| Formula | Space group | System | Theory | Remark | Result |
|---|---|---|---|---|---|
| HgPb₂B₂O₆ | R3̄m, No. 166 | - | HSE06@PBE | - | calculated energy band gap 3.1 eV |
| NiMnK₂O₃ | P2₁2₁2₁, No. 19 | - | r2SCAN meta-GGA | - | total magnetic moment per atom 1.0 μB per atom |
| lutetium tantalate (LuTaO₄) | P4̄m2, No. 115 | - | DFT (PBE) | doubtful | CBM effective mass 0.68 mₑ |
| Cu₂Ni₂Co | R3m, No. 160 | -1.5% equibiaxial strain in (0001), other strain components zero | MACE-MPA-0 (machine-learned potential) | - | E(ε) − E(0) 7.068 meV atom⁻¹; average of the two in-plane principal stresses (tension taken as positive) -7.022 GPa |
| ScP | Fm-3m | on the lattice of ScAs | r²SCAN+rVV10 | - | electronic density of states near the Fermi level (within about 0.2 eV) 0.097 states/eV per atom |
| NaMoCs₂F₆ | Fm3̄m, No. 225 | +1.2% (111) biaxial strain | DFT (PBE) | - | calculated energy band gap 2.1 eV |
| Al₂Mo₃TiC₂ | P3m1, No. 156 | -1% [0001] uniaxial strain | DFT-LDA | doubtful: the k-mesh, or the interpolation on it, may be too coarse | electronic density of states near the Fermi level (within about 0.2 eV) 0.361 states/eV per atom |
| MgCdPI | P3m1 | +0.5% biaxial strain in the (0001) plane | PET-OMAD-S+D3(BJ) (machine-learned potential) | without LO-TO splitting | highest-frequency Γ mode without LO–TO splitting 399 1/cm |
| Ga3AlN2P2 | Cm | - | DFT (PBEsol) | - | calculated lowest direct bandgap 0.387 eV |
| Al₂GaBN₄ | Pmm2, No. 25 | - | DFT-LDA | - | CBM effective mass 0.37 mₑ |
| CdIn | P-6m2 | - | r2SCAN meta-GGA | - | average volume per atom 24 Å^3/atom |
| ordered PbSe₀.₂Te₀.₈ | R3̄m, No. 166 | -3% [112̄0] uniaxial strain | DFT-LDA | - | E(ε) − E(0) 5.239 meV atom⁻¹; stress along the uniaxial loading direction (positive for tension) -1.800 GPa |